DFT results

We ran r2SCAN meta-GGA on cubic intermetallic ScAuAgGa (110) (F$\bar{4}$3m) (9.2 Å film) and found that its computed band gap is 0.00 eV.
We ran r2SCAN meta-GGA on tetragonal zirconium titanium nickel germanide ZrTiNi$_{2}$Ge$_{2}$ (P$\bar{4}$m2) and found that its computed band gap is 0.76 eV.
When monoclinic Cd$_{2}$Zn$_{4}$SSe$_{5}$ (Cm) is calculated with DFT (PBEsol), the computed band gap is 0.92 eV.
We ran HSE12 on monoclinic intermetallic Ni$_{6}$AuZn$_{5}$ (P2/m) and found that its computed band gap is 0.00 eV.
We ran optB88-vdW on the (11-20) surface of YAgSe2 (P-3m1) (12.1 Å film) and found that its computed band gap is 1.58 eV.
We ran rev-vdW-DF2 on a (001)-oriented film of hafnium vanadium carbide Hf$_{4}$VC$_{5}$ (about 11 Å thick ({100} on the underlying cubic axes), with B for the outermost C) and found that its computed band gap is 0.00 eV.
When trigonal scandium aluminum silicide ScAl$_{2}$Si$_{2}$ (0001) (P$\bar{3}$m1) (12.3 Å film) is calculated with HSE06 hybrid DFT, the computed band gap is 0.00 eV.
When orthorhombic intermetallic Ti$_{5}$VGa$_{6}$ (001) (Immm) (17.5 Å film) is calculated with DFT (PBEsol), the computed band gap is 0.00 eV.
When a (010) film of Y7Pd2S2 (about 15 Å thick (on the ordered crystal's own axes), with Bi for the outermost Y) is calculated with HSE06 hybrid DFT, the computed band gap is 0.00 eV.
When a (10$\bar{1}$0)-oriented film of intermetallic MgCu$_{3}$Zn$_{2}$ (about 11 Å thick, with Pt for the outermost Cu) is calculated with HSE06 hybrid DFT, the computed band gap is 0.00 eV.
When rhombohedral potassium ruthenium oxide KRuO$_{3}$ (10$\bar{1}$1) (R$\bar{3}$m) (4.5 Å film) is calculated with PBEsol+DMFT, the computed band gap is 0.00 eV.
When the (100) surface of Cs3AuGe4 (Pmmn) (10.7 Å film) is calculated with HISS, the computed band gap is 0.63 eV.
When monoclinic zinc vanadium oxide Zn$_{2}$VO$_{4}$ (100) (C2/m) (15.2 Å film) is calculated with HSE06 hybrid DFT (remark: doubtful), the computed band gap is 2.71 eV.
When a two-dimensional (2D) nanosheet of trigonal Sn$_{2}$TeS$_{6}$ (P$\bar{3}$1m) (2 layers) is calculated with revTPSS, the computed band gap is 1.14 eV.
We ran GAM on hexagonal Ti$_{4}$GaC$_{2}$As (11$\bar{2}$0) (P$\bar{6}$m2) (7.7 Å film) and found that its computed band gap is 0.00 eV.
We ran DFT (PBEsol) on tetragonal vanadium tungsten oxide VWO$_{5}$ (P4/n) and found that its computed band gap is 0.00 eV.